First-principles data

crystal	method	remark	result
Ia-3 Sc2O3(100) on R-3m BaNiF6(10-10)	r2SCAN+rVV10	-	separation work 0.99 J/m²; shortest film–substrate distance 2.12 Å; interfacial dipole -0.49 eV
film of monoclinic As2Se3(010) on rhombohedral KErS2(10-14)	r2SCAN+rVV10	-	separation work 0.39 J/m²; shortest film–substrate distance 3.16 Å; interfacial dipole 0.42 eV
film of hexagonal MoP(0001) on 6H SiC(0001)B	r2SCAN+rVV10	this method failed a lab check: work of separation	separation work 5.17 J/m²
Pd(111) on NiSi2(110) (fluorite structure)	r2SCAN+rVV10	this method failed its lab check	ideal work of separation (W_sep) 4.00 J/m²; Wad (capped at 2γ_metal) 3.78 J/m²; contact angle 0 deg
film of cubic Bi2Ru2O7(110) on cubic Sr3BiN(110)	r2SCAN+rVV10	this method failed a lab check: work of separation	separation work 1.54 J/m²
film of trigonal TiSe2(0001) on tetragonal YB4(100)	r2SCAN+rVV10	-	separation work 1.29 J/m²; shortest film–substrate distance 2.01 Å; work function of TiSe2 minus that of YB4 1.71 eV
film of cubic Th(111) on hexagonal MoTe2(0001)	r2SCAN+rVV10	this method failed a lab check: work of separation	separation work 1.16 J/m²
film of hexagonal BeO(11-20) on cubic YPtSb(110)	r2SCAN+rVV10	-	separation work 0.64 J/m²; shortest film–substrate distance 2.54 Å; interfacial dipole -0.33 eV